## porous OSG (SiCOH) with CH3/Si = 2/3 (Si27C18O45H54 cell), reaction Si-CH3 + HBr → Si-Br + CH4 of one molecule with one Si-CH3 bond, at one 1.84 Å bond picked for a low product, with the attacked Si bonded to 3 O and 1 C, and the leaving C to 3 H and 1 Si at angles of 110°, 111° and 111° to the bond, with the molecule beside it, before it reacts
r²SCAN+rVV10 results
remark: the glass is a bond-switching model
interatomic distance from the attacked Si center to the leaving-group C: 1.85 angstrom
d(Si–Br) between the attacked atom and the Br from the molecule: 4.81 angstrom
internuclear distance r from the transferred H to the Br of the attacking molecule: 1.42 angstrom
distance d(C–H) between the leaving and transferred atoms: 2.77 angstrom

## hydrogen-free silicon oxycarbide glass with 9 atomic percent carbon (simulated as Si42C10O64), reaction Si-C + H2S → Si-SH + H-C of one molecule with one Si-C bond, in the product, for one typical 1.88 Å Si–C bond, with the attacked Si bonded to 2 O and 2 C and the leaving C to 4 Si at 87°, 109° and 139° to the bond
r²SCAN+rVV10 results
remark: the glass is a bond-switching model
interatomic distance from the attacked Si center to the leaving-group C: 2.89 angstrom
d(Si–S) between the attacked atom and the S from the molecule: 2.23 angstrom
internuclear distance r from the transferred H to the S of the attacking molecule: 2.10 angstrom
distance d(C–H) between the leaving and transferred atoms: 1.09 angstrom

## a-SiC:H with 42 at.% H (modeled as Si40C44H60), reaction Si-C + HBr → Si-Br + H-C of one molecule with one Si-C bond, at one 1.9 Å bond picked for a low transition state, with the attacked Si bonded to 4 C, and the leaving C to 4 Si at angles of 84°, 104° and 136° to the bond, in the product
r²SCAN+rVV10 results
remark: the glass is a bond-switching model
interatomic distance from the attacked Si center to the leaving-group C: 3.06 angstrom
d(Si–Br) between the attacked atom and the Br from the molecule: 2.39 angstrom
internuclear distance r from the transferred H to the Br of the attacking molecule: 2.32 angstrom
distance d(C–H) between the leaving and transferred atoms: 1.09 angstrom

## amorphous SiBCN with 8 at.% H (Si28B24N54C8H10 model), reaction Si-C + CH3OH → Si-OCH3 + H-C of one molecule with one Si-C bond, at one 1.82 Å bond picked for a low transition state, with the attacked Si bonded to 3 N and 1 C, and the leaving C to 1 B and 2 Si at angles of 106° and 133° to the bond, in the product
r²SCAN+rVV10 results
remark: the glass is a bond-switching model; other bonds change too; the attacked bond doesn't fully break
interatomic distance from the attacked Si center to the leaving-group C: 2.00 angstrom
d(Si–O) between the attacked atom and the O from the molecule: 1.76 angstrom
internuclear distance r from the transferred H to the O of the attacking molecule: 2.32 angstrom
distance d(C–H) between the leaving and transferred atoms: 1.11 angstrom